| compound | space group | case | method | result |
|---|---|---|---|---|
| monoclinic Hf2SnSe6 | C2/m | atomically thin sheet, layer count 1 | HSE06+D3 | mean distance to the nearest neighbour 2.644 Å; height between the outermost atoms 3.301 Å; lattice constant a 3.760 Å; lattice constant b 19.71 Å |
| tetragonal Cs2TeCl4Br2 | I4/mmm | (100)-oriented surface, 15.1-Å-thick slab | HSE06 hybrid DFT | mean distance to the nearest neighbour 2.836 Å; distance between the film's outermost nuclei 15.11 Å; shortest distance between two atoms 2.494 Å |
| tetragonal CsAgCdTe2 | I-4m2 | (100)-oriented surface, 9.1-Å-thick slab | r2SCAN meta-GGA | mean distance to the nearest neighbour 3.009 Å; distance between the film's outermost nuclei 10.11 Å; shortest distance between two atoms 2.709 Å |
| ZrAu2 | - | (110) film, about 10 Å thick, with Cd for the outermost Au | DFT (PBEsol) | mean distance to the nearest neighbour 2.819 Å; height between the outermost atoms 8.443 Å; distance from a replaced site to the nearest atom of the rest of the film 2.970 Å |
| trigonal BaCa2Br6 | P-31m | (11-20)-oriented surface, 7.4-Å-thick slab | HSE06 hybrid DFT | mean distance to the nearest neighbour 2.843 Å; distance between the film's outermost nuclei 6.033 Å; shortest distance between two atoms 2.756 Å |
| VPd2 | - | (100) film, about 12 Å thick, with Pt for the outermost Pd | DFT (PBEsol) | mean distance to the nearest neighbour 2.565 Å; height between the outermost atoms 10.72 Å; distance from a replaced site to the nearest atom of the rest of the film 2.551 Å |
| Sr2GeO4 | Fddd | (010) surface, 5.2 Å film | HSE06 hybrid DFT | mean distance to the nearest neighbour 1.971 Å; distance between the film's outermost nuclei 4.387 Å; shortest distance between two atoms 1.744 Å |
| Sr4ZnIn | - | film with its surfaces parallel to the (110) planes, ca. 8 Å thick, outermost indium exchanged for gallium | DFT (PBEsol) | mean distance to the nearest neighbour 3.294 Å; height between the outermost atoms 5.680 Å; distance from a replaced site to the nearest atom of the rest of the film 3.251 Å |
| trigonal Li2PdBr6 | P-31m | atomically thin sheet, 3L | HSE06+D3 | mean distance to the nearest neighbour 2.514 Å; height between the outermost atoms 15.55 Å; mean spacing of the layers 6.336 Å |
| tetragonal Zn2SiO4 | I-42m | (101)-oriented surface, 12.1-Å-thick slab | HSE06 hybrid DFT | mean distance to the nearest neighbour 1.714 Å; distance between the film's outermost nuclei 10.61 Å; shortest distance between two atoms 1.600 Å |
| Ir8Pt | I4/mmm | (101) surface, 6.9 Å film | r2SCAN meta-GGA | mean distance to the nearest neighbour 2.580 Å; distance between the film's outermost nuclei 5.371 Å; shortest distance between two atoms 2.554 Å |
| SrCa2O3 | P-3m1 | (10-10) surface, 12.0 Å film | HSE06 hybrid DFT | mean distance to the nearest neighbour 2.281 Å; distance between the film's outermost nuclei 10.52 Å; shortest distance between two atoms 2.132 Å |
| monoclinic SnSSe | C2/c | atomically thin sheet, 2L | HSE06+D3 | mean distance to the nearest neighbour 2.598 Å; height between the outermost atoms 9.435 Å; mean spacing of the layers 6.263 Å |
| tetragonal Ru2NiCuAl4 | I4mm | (100)-oriented surface, 8.0-Å-thick slab | r2SCAN meta-GGA | mean distance to the nearest neighbour 2.493 Å; distance between the film's outermost nuclei 6.273 Å; shortest distance between two atoms 2.409 Å |
| orthorhombic ZrWSi | Pnma | (001)-oriented surface, 8.2-Å-thick slab | r2SCAN meta-GGA | mean distance to the nearest neighbour 2.596 Å; distance between the film's outermost nuclei 6.591 Å; shortest distance between two atoms 2.511 Å |
| cubic AgSnSb | F-43m | (110)-oriented surface, 9.5-Å-thick slab | r2SCAN meta-GGA | mean distance to the nearest neighbour 2.830 Å; distance between the film's outermost nuclei 7.506 Å; shortest distance between two atoms 2.795 Å |
| Cs2ZnSnTe4 | I-42m | (100) surface, 18.0 Å film | HSE06 hybrid DFT | mean distance to the nearest neighbour 2.977 Å; distance between the film's outermost nuclei 16.75 Å; shortest distance between two atoms 2.710 Å |
| Ca4RhAu3 | R-3m | (10-10) surface, 7.2 Å film | r2SCAN meta-GGA | mean distance to the nearest neighbour 2.917 Å; distance between the film's outermost nuclei 5.871 Å; shortest distance between two atoms 2.702 Å |
| orthorhombic BaY3Ru | Pmma | (001)-oriented surface, 19.9-Å-thick slab | r2SCAN meta-GGA | mean distance to the nearest neighbour 2.948 Å; distance between the film's outermost nuclei 18.62 Å; shortest distance between two atoms 2.657 Å |
| monoclinic CdBiS2Cl | C2/m | (100)-oriented surface, 12.7-Å-thick slab | HSE06 hybrid DFT | mean distance to the nearest neighbour 2.558 Å; distance between the film's outermost nuclei 11.23 Å; shortest distance between two atoms 2.454 Å |
| cubic CuInSn | F-43m | (110)-oriented surface, 17.8-Å-thick slab | r2SCAN meta-GGA | mean distance to the nearest neighbour 2.706 Å; distance between the film's outermost nuclei 15.93 Å; shortest distance between two atoms 2.613 Å |
| monoclinic In2Al3P5 | C2 | (100)-oriented surface, 13.3-Å-thick slab | DFT (PBEsol) | mean distance to the nearest neighbour 2.398 Å; distance between the film's outermost nuclei 12.40 Å; shortest distance between two atoms 2.281 Å |
| HgZn3S3Se | R3m | (11-20) surface, 7.8 Å film | HSE06 hybrid DFT | mean distance to the nearest neighbour 2.334 Å; distance between the film's outermost nuclei 6.711 Å; shortest distance between two atoms 2.265 Å |
| tetragonal CuInSn2 | P4/mmm | (110)-oriented surface, 6.8-Å-thick slab | r2SCAN meta-GGA | mean distance to the nearest neighbour 2.854 Å; distance between the film's outermost nuclei 4.937 Å; shortest distance between two atoms 2.618 Å |